Within r²SCAN+rVV10, the orthorhombic BaI2(001)/cubic HfO2(111) interface, lattice match 2 is found to have a work of separation of 0.484 J/m², a shortest distance across of 2.55 Å and an interface dipole of -0.302 eV.
Within r²SCAN+rVV10, the hexagonal Hf(10-11)/monoclinic Cu6Sn5(001) interface, lattice match 3 is found to have a work of separation of 3.18 J/m², a shortest distance across of 2.60 Å and a contact potential of -0.239 eV.
Within HSE06 with spin–orbit coupling, the In0.625Al0.25Ga0.125As0.0625P0.9375/In0.25Al0.625Ga0.125As0.3125P0.6875 heterojunction on a (110) GaAs substrate is found to have an electron barrier from the first layer into the second of -0.107 eV, a hole barrier from the first layer into the second of 0.147 eV, a calculated first layer's gap of 2.02 eV and a calculated second layer's gap of 2.06 eV.
the rock salt-type TiC(001)–Nb(110) interface was studied in r²SCAN+rVV10, where its work of separation equals 3.83 J/m², its work of adhesion (at most twice the metal's surface energy) equals 3.83 J/m², its contact angle equals 57.1 degrees and its spacing equals 1.52 Å.
Fm-3m Al(111) on P2/c Lu2WO6(001) was studied in r²SCAN+rVV10 with HSE06 band edges (remark: this method failed a lab check: a barrier's change between two metals on one substrate), where its electron barrier equals 0.730 eV and its hole barrier equals 4.01 eV.
Within r²SCAN+rVV10 with HSE06 band edges, hexagonal In2Se3(10-10) on an orthorhombic Sr3SiO(100) substrate is found to have a valence offset (film less substrate) of -1.82 eV and a conduction offset (film less substrate) of -0.639 eV.
InB3O6 in C2 was studied in r²SCAN, where its volume equals 12 Å³ per atom.
tetragonal TiAlN2(001) [rock salt (100)] on orthorhombic Sc2Se3(111) was studied in r²SCAN+rVV10 with HSE06 band edges (remark: this method failed a lab check: a barrier's change between two metals on one substrate), where its electron barrier equals 0.136 eV and its hole barrier equals 1.11 eV.
Within r²SCAN+rVV10, the cubic SrTl(110)/orthorhombic Zn2PN3(100) interface, lattice match 2 (remark: this method failed a lab check: work of separation) is found to have a work of separation of 1.34 J/m².
trigonal Mg3Nb6O11(11-20) on a cubic Si(110) substrate was studied in r²SCAN+rVV10 with HSE06 band edges, where its valence offset (film less substrate) equals 0.114 eV and its conduction offset (film less substrate) equals 0.180 eV.
Within r²SCAN, a CoRh gate electrode on a-ZrO2 (remark: a learned potential made the glass; this method failed a lab check: effective work function on HfO₂) is found to have an effective work function of 4.68 eV.
Within HSE06, anti-Ruddlesden–Popper Ca4As2O in I4/mmm is found to have a calculated band gap of 1.9 eV.
Within r²SCAN+rVV10, Cmc21 Si2N2O(010) on Pbcn AlTaO4(010) is found to have a work of separation of 2.90 J/m², a shortest distance across of 1.72 Å and an interface dipole of 1.67 eV.
Sc3InO in Pm-3m was studied in r²SCAN, where its shear modulus equals 68 GPa and its Young's modulus equals 168 GPa.
the rhombohedral KPrO2(0001)/rhombohedral Bi2Te3(0001) interface was studied in r²SCAN+rVV10, where its work of separation equals 0.264 J/m², its shortest distance across equals 3.57 Å and its interface dipole equals -2.16 eV.
Within r²SCAN+rVV10, the cubic LaAlO3(110)/cubic TaRuSb(110) interface is found to have a work of separation of 1.77 J/m², a shortest distance across of 1.90 Å and an interface dipole of -0.663 eV.
the cubic Nb(110)/cubic Na2O(111) interface was studied in r²SCAN+rVV10 (remark: this method failed a lab check: work of separation), where its work of separation equals 0.486 J/m².
the hexagonal ZrB2(10-11)/orthorhombic CaSO4(001) interface was studied in r²SCAN+rVV10 (remark: this method failed a lab check: work of separation), where its work of separation equals 0.700 J/m².
Within r²SCAN, a Pt3Mo gate electrode on a-Al2O3 (remark: a learned potential made the glass) is found to have a work function of the parted electrode of 4.88 eV and a unrelaxed work of separation of 1.57 J/m².
Within r²SCAN+rVV10, Pm-3n Nb3Sn(100) on Fm-3m Au(100), fit 4 is found to have a work of separation of 3.60 J/m², a shortest distance across of 2.63 Å and a contact potential of -1.44 eV.
the hexagonal Mg(0001)/rhombohedral B6O(0001) interface was studied in r²SCAN+rVV10, where its shortest distance across equals 2.30 Å and its interface dipole equals -0.832 eV.
Zn3Rh on amorphous ZrO2 was studied in r²SCAN with HSE06 band edges (remark: a learned potential made the glass; doubtful), where its hole barrier equals 3.97 eV.
Within r²SCAN+rVV10 with HSE06 band edges, cubic CsCl(110) on an orthorhombic AgCuS(010) substrate is found to have a valence offset (film less substrate) of -1.25 eV and a conduction offset (film less substrate) of 4.21 eV.
hexagonal BeO(10-10) on a cubic RuTe2(111) substrate, lattice match 2 was studied in r²SCAN+rVV10 with HSE06 band edges, where its valence offset (film less substrate) equals -2.66 eV and its conduction offset (film less substrate) equals 6.24 eV.
the orthorhombic ZrGeTe4(010)/cubic GaAs(110) interface was studied in r²SCAN+rVV10, where its work of separation equals 0.335 J/m², its shortest distance across equals 3.01 Å and its interface dipole equals -0.464 eV.
the cubic Pd(110)/tetragonal Ga2Te5(100) interface, lattice match 3 was studied in r²SCAN+rVV10, where its shortest distance across equals 2.48 Å and its interface dipole equals -0.622 eV.
Within r²SCAN+rVV10, Fm-3m MgO(100) on Pm-3m RbAu(110) is found to have a work of separation of 0.422 J/m², a shortest distance across of 2.94 Å and an interface dipole of 0.341 eV.
Within r²SCAN+rVV10 with HSE06 band edges, orthorhombic Pd3B(010) on tetragonal AgAlS2(103) (remark: this method failed a lab check: a barrier's change between two metals on one substrate) is found to have an electron barrier of 1.73 eV and a hole barrier of 1.46 eV.
Within r²SCAN+rVV10, Cmcm TiSi2(021) on R-3m KDyS2(10-14), fit 2 is found to have a shortest distance across of 2.29 Å and an interface dipole of 1.70 eV.
antimony in aluminum at 600 K was studied in r²SCAN, where its free energy of segregation to grain boundaries equals -0.739 eV, its segregation energy at the deepest site equals -1.02 eV and its volume added per dissolved atom equals 12.3 Å³.
Within r²SCAN, a-SiO2/(Ge,Ce)Ox/a-HfO2 (Ge:Ce = 75:25 in the interlayer) (remark: a learned potential made the glass) is found to have a threshold shift of -0.281 V, an added thickness of 2.81 Å and an energy per cation from its crystalline oxide of 0.413 eV.
Within r²SCAN+rVV10 with HSE06 band edges, hexagonal BN(0001) on a cubic InSb(110) substrate is found to have a valence offset (film less substrate) of -2.26 eV and a conduction offset (film less substrate) of 3.16 eV.